Simulation summary

Nb6C5N [P-31m] by r2SCAN => E_f -0.7 eV atom⁻¹
NbTiAs [#129] by r²SCAN+SOC => E_f -0.5 eV atom⁻¹
C16H24Br4CuN2 [#5] by r²SCAN+D3(BJ) => E_f -0.2 eV atom⁻¹
AlIrCaO6 [#163] by r2SCAN => E_f -1.9 eV atom⁻¹
Pb2Zn2STe3 [C2/m] by MACE-MPA-0 (machine-learned potential) => E_f -0.3 eV atom⁻¹
Al3O [#182] by PBEsol => E_f -0.6 eV atom⁻¹
AgBa2LiP2 [#187] by PBEsol => E_f -0.8 eV atom⁻¹
InRuTaSc [#99] by PBEsol => E_f -0.3 eV atom⁻¹